First-principles data

We ran HSE on LiAlSiGeO6 (P2, No. 3) (biaxial ε∥ = +1%, (010) plane) and found that its volume is 13.9 Å³/atom.